O₅Ti₄ (space group I4/m, tetragonal), In at the Ti position, 1 of 16 replaced
functional: PBEsol
substitution energy E_sub: 5.28 eV